bixbyite indium(III) oxide, In-site Au, S6-symmetric In site, neutral by r²SCAN → on-site force constant of Au along the softest direction 12.4 eV/Å², Au self-force constant in the principal direction of intermediate stiffness 31.0 eV/Å², on-site IFC of Au (stiffest axis) 34.2 eV/Å²